Computed values

Formula	Space group	Method	Calculated band-gap energy [eV]
Ga4Ge3SiSe4	R-3m, No. 166	hybrid DFT (HSE06)	1.20
Nb5Ba3O14N	P1, No. 1	r²SCANh	2.29
HfPb2O4	P4_2/mbc, No. 135	r²SCANh	3.33
TaCaBaN3	P2_1, No. 4	hybrid DFT (HSE06)	3.51
Cs4Rb4Au7Br	P-43m	DFT (r2SCAN)	1.45
Al2CdSiN4	Pnma, No. 62	hybrid DFT (HSE06)	3.90
K4TeO5	P-1	DFT (r2SCAN)	2.54
Sn2Ca6Sr3GeS12	Pmm2, No. 25	hybrid DFT (HSE06)	1.10
RhZrAs	F-43m, No. 216	hybrid DFT (HSE06)	1.72
SiBC2	F-43m, No. 216	hybrid DFT (HSE06)	2.90
TaAlN2	P6_3/mmc, No. 194	hybrid DFT (HSE06)	1.63
P2S3	P2/c, No. 13	hybrid DFT (HSE06)	2.82
Y3S4	I-43d, No. 220	DFT (r2SCAN)	0.00
Ge3SiO8	Immm, No. 71	DD-RSH-CAM with spin-orbit coupling	5.98
AlTlTe2	I4/mcm, No. 140	r²SCAN+rVV10	0.88
B3 MgS	-	hybrid DFT (HSE06)	4.52